Computed values

r²SCAN run on HfSe [P6̄m2] finished: states at the Fermi level per eV per atom of its element (Hf 5d) = 0.12, states at the Fermi level per eV per atom of its element (Se 4p) = 0.002
r²SCAN run on V₆Fe₅Co [Immm] finished: bulk modulus = 129 GPa
r²SCAN run on Au₅Ga₂Ge₂ [C2/m] finished: volume = 19.7 Å³/atom
r²SCAN run on ScHfNiSi₂ [C2/m] finished: mean interband ε2 from 800 to 2500 nm = 29
r2SCAN+rVV10 run on PaBr₄ [I4₁/amd] finished: largest spin moment within a sphere = 0.96 μB
r²SCAN run on Ni₈Zn₂As [Immm] finished: plasma frequency = 2.74 eV, rms Fermi velocity = 2.11 ×10⁵ m/s, resistivity times mean free path = 15.9 ×10⁻¹⁶ Ω m², lowest plasma frequency = 2.54 eV, highest plasma frequency = 2.83 eV, resistivity times mean free path along best axis = 13.8 ×10⁻¹⁶ Ω m²
r²SCAN run on TiRuAs [Ima2] finished: electrons per atom (filled shells, As 4p) = 3.7, band centre from the Fermi level (filled shells, As 4p) = -5.13 eV
r2SCAN+rVV10 run on NaNpH₂Cl₈ [P1̄] finished: energy of formation = -1.50 eV/atom
r²SCAN run on γ-Mg₁₇Al₁₂ finished: permittivity at 633 nm (ε1) = -39, permittivity at 633 nm (ε2) = 27
r²SCAN run on Cs₂PaTe₃O₁₂ [R3̄m] finished: states at the Fermi level per eV per atom of its element (Pa 6d) = 0.045, states at the Fermi level per eV per atom of its element (Pa 5f) = 0.19, states at the Fermi level per eV per atom of its element (Te 5s) = 0.15, states at the Fermi level per eV per atom of its element (Te 5p) = 0.016, states at the Fermi level per eV per atom of its element (O 2p) = 0.047
r²SCAN run on Sr3Mg4 [I4/mmm] finished: permittivity at 633 nm (ε1) = -12, permittivity at 633 nm (ε2) = 11
r2SCAN+rVV10 shifted to the HSE06 gap run on C15H12N6OPbS2 [P-1] finished: refractive index at 589 nm (at 38° from b) = 1.81, refractive index at 589 nm (at 22° from a) = 1.99, refractive index at 589 nm (at 33° from c) = 2.13
r²SCAN run on MnPd₂Cu₅ [Pbam] finished: resistivity times mean free path along worst axis = 17.5 ×10⁻¹⁶ Ω m²
r²SCAN run on Mo3Rh2N [P4132] finished: nearest neighbours (Mo–N) = 2.13 Å, nearest neighbours (Rh–Rh) = 2.56 Å
r2SCAN+rVV10 run on Sr₂Sc₂Sb₂S [I4/mmm] finished: hydrostatic bulk modulus = 53.9 GPa
HSE run on TlHgF₆ [P1̄] finished: theoretical least direct gap = 2.02 eV, theoretical band gap with spin-orbit coupling = 1.93 eV
r²SCAN run on Mg₄Cu₂In₃ [C2/m] finished: absorption of a small sphere in water (400 to 700 nm) = 9.3 μm²/μm³, absorption of a small sphere in water (700 to 1350 nm) = 3.3 μm²/μm³
r²SCAN run on Mo6RuGa [Pm-3] finished: site moments (Mo) = 0.08 μB, site moments (Ru) = 0.45 μB
r²SCAN run on MgMnIn₄S₈ [R3m] finished: theoretical band gap = 0.31 eV
r2SCAN+U run on K2SrNi(NO2)6 [Fm-3] finished: effective density of valence states at 300 K = 8.4e+20 per cm³, distance to the next valence band of its spin = 0.00 eV, distance to the valence top of the other spin = 0.98 eV
r²SCAN run on SrEuAg₂Te₂F₂ [P4mm] finished: nearest neighbours (Sr–F) = 2.52 Å, nearest neighbours (Eu–F) = 2.54 Å, nearest neighbours (Ag–Te) = 2.90 Å
r²SCAN run on Y₄MgAl₃ [P4/mmm] finished: interband ε2 (0.5 eV) = 5.0, interband ε2 (0.75 eV) = 7.0, interband ε2 (1 eV) = 13, interband ε2 (1.25 eV) = 28, interband ε2 (1.5 eV) = 35, interband ε2 (2 eV) = 29
r2SCAN+rVV10 run on KErTe₂ [R3̄m] finished: electrons per atom (filled shells, K 3p) = 6.0, band centre from the valence band top (filled shells, K 3p) = -13.88 eV, electrons per atom (filled shells, Er 5d) = 1.8, electrons per atom (filled shells, Te 5s) = 1.7, band centre from the valence band top (filled shells, Te 5s) = -10.24 eV, electrons per atom (filled shells, Te 5p) = 4.8
r²SCAN run on LiCuVO4 [Imma] finished: hole mass (along c) = 2.3 m_e, hole mass (along a) = 3.2 m_e, hole mass (along b) = 5.3 m_e
r²SCAN run on α-NaCuPO₄ finished: bulk modulus = 51 GPa
r2SCAN+rVV10 run on Ca₂ZnSbP [P2₁/m] finished: electron density of states mass = 2.0 m_e, effective density of conduction states at 300 K = 7.3e+19 per cm³, distance to the next conduction band = 0.00 eV, hole mass = 0.23 m_e, hole density of states mass = 0.35 m_e, effective density of valence states at 300 K = 5.2e+18 per cm³
r2SCAN shifted to the HSE06 gap run on ZnSeO₄ [Pnma] finished: onset of direct absorption at 1 per μm = 5.29 eV, theoretical onset above band gap = 0.79 eV, onset of direct absorption at 10 per μm = 5.95 eV, direct absorption at 589 nm = 0.00 per μm, efficiency of an ideal solar cell 0.5 μm thick by direct absorption = 0.0 %
r2SCAN+rVV10 run on Fr₂TlInBr₆ [Fm3̄m] finished: energy of formation = -1.43 eV/atom
r2SCAN+U+rVV10 run on Mg₂CoI₆ [P3̄1m] finished: volume = 33.4 Å³/atom
r²SCAN run on Zr₂PtGa₈ [P4/mmm] finished: elastic constant (C11) = 167 GPa, elastic constant (C12) = 65.8 GPa, elastic constant (C13) = 89.5 GPa, elastic constant (C33) = 173 GPa, elastic constant (C44) = 43.6 GPa, elastic constant (C66) = 37.8 GPa
r²SCAN run on La₂(CN₂)₃ [R3̄c] finished: gap slope with pressure = 31.9 meV/GPa, theoretical gap slope with log volume = -1.95 eV, theoretical least direct gap slope with log volume = -2.52 eV, hydrostatic bulk modulus = 61.0 GPa
r²SCAN run on ZrRh₄Zn₃ [R3̄m] finished: interband ε2 (0.5 eV) = 59, interband ε2 (0.75 eV) = 30, interband ε2 (1 eV) = 24, interband ε2 (1.25 eV) = 23, interband ε2 (1.5 eV) = 21, interband ε2 (2 eV) = 21